First-principles data

Compound	Symmetry	Case	Method	Atomic volume [Å^3/atom]
VNiO4	P2/c	-	r2SCAN	9.3
ordered Hg0.2Zn0.8Se0.2Te0.8	Cm	at 4.5 GPa	Stillinger-Weber (force field)	26.4